Task: estimate the optB88-vdW//rev-vdW-DF2 result for Al(N(CH3)2)3 adsorbed on Al/Cu-terminated θ-CuAl2(101) (remark: the same calculation in rev-vdW-DF2 missed its lab check).
Answer: adsorption energy (negative if bound) -2.50 eV and formation energy (against Al(s), CH4(g), NH3(g) and H2(g)) 2.13 eV

Task: estimate the optB88-vdW//rev-vdW-DF2 result for SiH$_{4}$ adsorbed on Br-precovered Mo(321) with 6.3 Br atoms per nm² (1.11 nm² cell) (remark: the same calculation in rev-vdW-DF2 missed its lab check on clean surfaces; the layer rearranges into a higher form than its reference, and a lower one may exist; an adsorbed state may be short-lived; it may split as it lands).
Answer: adsorption energy (negative if bound) -0.57 eV

Task: estimate the rev-vdW-DF2 result for (CH$_{3}$)$_{3}$CNH$_{2}$ on the (0001) face of ruthenium precovered by 1,3-cyclohexadiene at 1.9 per nm² (1.59 nm² cell, chd: 1,3-cyclohexadiene) (remark: this method missed its lab check on clean surfaces).
Answer: adsorption energy (negative if bound) -1.12 eV

Task: estimate the r²SCAN+rVV10 result for CO adsorbed on fluorinated hexagonal La2O3(0001), with 15.0 F per nm² (coverage 0.83 per nm², intact) (remark: not checked against measurements; one of several forms of this termination; the surface is metastable, as it has a lower form).
Answer: adsorption energy (negative if bound) -0.34 eV

Task: estimate the rev-vdW-DF2 result for CH$_{3}$OH adsorbed on the MeCp-precovered Rh(211) surface (1.7 MeCp/nm²) (1.78 nm² cell) (remark: this method missed its lab check on clean surfaces; the layer has a lower arrangement that the search missed).
Answer: adsorption energy (negative if bound) -0.80 eV

Q: What does rev-vdW-DF2 give for Si$_{2}$H$_{6}$ adsorbed on the I-precovered (5.6 nm⁻²), Si-terminated (112) surface of tetragonal MoSi$_{2}$ (1.24 nm² cell) (remark: this method missed its lab check on clean surfaces; the surface itself rearranges; the search may have missed a lower arrangement of the layer)?
A: The adsorption energy (negative if bound) is -0.34 eV and the change in adsorption energy from the clean surface (positive if weaker) is 0.05 eV.

Q: What does r²SCAN+rVV10//rev-vdW-DF2 give for F adatom on Si-precovered (14.8 per nm²), Si-terminated Mo$_{3}$Si(110) (1.35 nm² cell) (remark: the same calculation in rev-vdW-DF2 missed its lab check on clean surfaces; the surface itself rearranges; the layer rearranges into a higher form than its reference, and a lower one may exist; an adsorbed state may be short-lived; the layer has a lower arrangement that the search missed)?
A: The adsorption energy (negative if bound) is -4.98 eV and the change in adsorption energy from the clean surface (positive if weaker) is -0.06 eV.

Q: What does r²SCAN+rVV10//rev-vdW-DF2 give for Ru(chd)(CO)3 adsorbed on Al-terminated RuAl(100) precovered with 6.2 CH3 per nm² (1.61 nm² cell, chd: 1,3-cyclohexadiene) (remark: the same calculation in rev-vdW-DF2 missed its lab check on clean surfaces)?
A: The adsorption energy (negative if bound) is -0.90 eV and the change in adsorption energy from the clean surface (positive if weaker) is 0.28 eV.

Q: What does RPBE//rev-vdW-DF2 give for Si3H8 adsorbed on Si-terminated tetragonal WSi2(112) precovered with 8.0 Cl per nm² (1.24 nm² cell) (remark: the same calculation in rev-vdW-DF2 missed its lab check on clean surfaces; the surface itself rearranges; the layer rearranges into a lower form than its reference; the layer has a lower arrangement that the search missed; may include a further rebuilding of the surface)?
A: The adsorption energy (negative if bound) is 0.35 eV and the change in adsorption energy from the clean surface (positive if weaker) is 0.07 eV.

Task: estimate the HSE06-D3//r²SCAN+rVV10 result for adsorption system of C$_{2}$H$_{6}$ on hydroxylated In$_{2}$O$_{3}$(111) (bixbyite), 3.4 bridging OH nm^-2 (coverage 0.56 per nm², intact) (remark: not checked against measurements).
Answer: adsorption energy (negative if bound) -0.41 eV

Task: estimate the r²SCAN+rVV10//rev-vdW-DF2 result for SiHCl$_{3}$ on Ni/Si-terminated NiSi(111) with 1.9 dmap nm⁻² preadsorbed (1.54 nm² cell, dmap: 1-dimethylamino-2-propoxide) (remark: the same calculation in rev-vdW-DF2 missed its lab check on clean surfaces; the layer has a lower arrangement that the search missed).
Answer: adsorption energy (negative if bound) -0.42 eV

Q: What does rev-vdW-DF2 give for N$_{2}$ adsorbed on the Ir(111) surface with 1.9 preadsorbed Cp ligands per nm² (1.61 nm² cell) (remark: this method missed its lab check on clean surfaces; the layer has a lower arrangement that the search missed)?
A: The adsorption energy (negative if bound) is -0.61 eV.

Task: estimate the optB88-vdW//rev-vdW-DF2 result for SiCl$_{2}$I$_{2}$ on the Co/Si-terminated (110) surface of CoSi$_{2}$ (remark: the same calculation in rev-vdW-DF2 missed its lab check).
Answer: adsorption energy (negative if bound) -1.07 eV and formation energy (against HCl(g), SiH4(g), HI(g) and H2(g)) -4.02 eV

Task: estimate the ωB97M-V//r²SCAN+rVV10 result for CF$_{2}$ on fluorinated α-Al$_{2}$O$_{3}$(1-102) with 8.2 nm⁻² terminal F and 8.2 nm⁻² bridging F (coverage 0.82 per nm², intact) (remark: not checked against measurements; the surface is metastable, as it has a lower form; a bond of the surface opens).
Answer: adsorption energy (negative if bound) -1.47 eV

Q: What does rev-vdW-DF2//r²SCAN+rVV10 give for W(NtBu)2(NMe2)2 adsorbed on bare rutile SnO2(110) (coverage 0.58 per nm², intact) (remark: not checked against measurements; partly dissociated, with a bond stretched by over 18%; the gap nearly closes, so it's sensitive to the cell and method; depends on the slab's thickness)?
A: The adsorption energy (negative if bound) is -2.51 eV.

Q: What does ωB97M-V//r²SCAN+rVV10 give for SiMe3(NMe2) adsorbed on α-cristobalite SiO2(101) with 4.9 Si-H per nm² (coverage 0.61 per nm², intact) (remark: not checked against measurements)?
A: The adsorption energy (negative if bound) is -0.50 eV.

Task: estimate the r²SCAN+rVV10//rev-vdW-DF2 result for NbI$_{5}$(ads) on NbSi$_{2}$(10-12) with Si termination and a precoverage of 13.7 Si/nm² (1.53 nm² cell) (remark: the same calculation in rev-vdW-DF2 missed its lab check on clean surfaces; the surface itself rearranges; the layer has a lower arrangement that the search missed).
Answer: adsorption energy (negative if bound) -3.02 eV

Task: estimate the RPBE-D3//r²SCAN+rVV10 result for CH$_{4}$ on clean Ge(111)-(2×2) with adatoms and rest atoms (coverage 0.60 per nm², intact) (remark: the same calculation in r2SCAN+rVV10 missed its lab check).
Answer: adsorption energy (negative if bound) -0.16 eV

Q: What does rev-vdW-DF2 give for HF adsorbed on Al-terminated Ni2Al3(10-11) (remark: this method missed its lab check)?
A: The adsorption energy (negative if bound) is -0.38 eV.

Q: What does RPBE//rev-vdW-DF2 give for AlI$_{3}$ adsorbed on (111)-oriented, Al/Sc-terminated Al$_{3}$Sc after prior adsorption of 4.3 N(CH$_{3}$)$_{2}$ per nm² (1.16 nm² cell) (remark: the same calculation in rev-vdW-DF2 missed its lab check on clean surfaces; an adsorbed state may be short-lived)?
A: The adsorption energy (negative if bound) is 0.52 eV.

Q: What does HSE06-D3//r²SCAN+rVV10 give for AsH$_{3}$ adsorbed on hydroxylated m-HfO$_{2}$(001), 7.6 bridging OH nm⁻² (coverage 0.95 per nm², intact) (remark: not checked against measurements)?
A: The adsorption energy (negative if bound) is -0.58 eV.

Q: What does rev-vdW-DF2//r²SCAN+rVV10 give for SiMe4 adsorbed on Si0.5Ge0.5(100), with OH on each dimer's Si and H on its Ge, on alternate sides of the row (coverage 0.82 per nm², intact) (remark: not checked against measurements; one random arrangement of the alloy)?
A: The adsorption energy (negative if bound) is -0.38 eV.

Task: estimate the rev-vdW-DF2//r²SCAN+rVV10 result for O2 adsorbed on bare NiO(100) (coverage 0.73 per nm², intact) (remark: not checked against measurements; no Hubbard U).
Answer: adsorption energy (negative if bound) -0.69 eV

Task: estimate the RPBE//rev-vdW-DF2 result for Al(CH$_{3}$CH(CH$_{2}$)CH$_{3}$)2(CH$_{2}$CHCH$_{2}$) adsorbed on the aluminum-terminated (100) face of NiAl (remark: the same calculation in rev-vdW-DF2 missed its lab check).
Answer: adsorption energy (negative if bound) -1.13 eV and formation energy (against Al(s), CH4(g) and H2(g)) 9.01 eV

Task: estimate the RPBE//rev-vdW-DF2 result for PF$_{3}$ on Ni-terminated δ-Ni$_{2}$Si(100) (b < a < c setting) with 8.6 SiCl nm⁻² preadsorbed (1.05 nm² cell) (remark: the same calculation in rev-vdW-DF2 missed its lab check on clean surfaces; the layer rearranges into a lower form than its reference).
Answer: adsorption energy (negative if bound) 0.06 eV

Task: estimate the RPBE//rev-vdW-DF2 result for SiH3OCH3 adsorbed on Si-terminated ZrSi2(021) (axes c < a < b) (remark: the same calculation in rev-vdW-DF2 missed its lab check).
Answer: adsorption energy (negative if bound) 0.13 eV and formation energy (against CH4(g), H2O(g), SiH4(g) and H2(g)) 0.91 eV

Task: estimate the optB88-vdW//rev-vdW-DF2 result for CoAl(110) (Al/Co-terminated, 3.3 CH$_{2}$CHCH$_{2}$ per nm² precoverage) with adsorbed AlH$_{3}$(N(CH$_{3}$)$_{3}$) (0.91 nm² cell) (remark: the same calculation in rev-vdW-DF2 missed its lab check on clean surfaces).
Answer: adsorption energy (negative if bound) -2.66 eV

Task: estimate the RPBE-D3//r²SCAN+rVV10 result for EtOH adsorbed on Si(111), with one F on each top Si atom (coverage 0.87 per nm², intact) (remark: not checked against measurements; an idealized termination).
Answer: adsorption energy (negative if bound) -0.19 eV

Q: What does rev-vdW-DF2 give for RuCl2(CO)3 on Ru/Si-terminated RuSi(110) (CsCl type) with 4.1 I/nm² precoverage (surface cell area 0.97 nm²) (remark: this method missed its lab check on clean surfaces)?
A: The adsorption energy (negative if bound) is -1.77 eV.

Q: What does rev-vdW-DF2 give for H$_{2}$O$_{2}$ on Pt(111) (remark: this method missed its lab check; some starts fell apart, so it may be short-lived)?
A: The adsorption energy (negative if bound) is -0.50 eV and the formation energy (against H2O(g) and H2(g)) is 2.94 eV.

Task: estimate the r²SCAN+rVV10//rev-vdW-DF2 result for adsorbed HCl on Al-terminated Al$_{3}$Ti(110) carrying 11.4 pre-adsorbed Cl per nm² (1.4 nm² cell) (remark: the same calculation in rev-vdW-DF2 missed its lab check on clean surfaces; the surface itself rearranges; the layer rearranges into a lower form than its reference; an adsorbed state may be short-lived; the layer has a lower arrangement that the search missed; may include a further rebuilding of the surface).
Answer: adsorption energy (negative if bound) -0.27 eV and change in adsorption energy from the clean surface (positive if weaker) -0.03 eV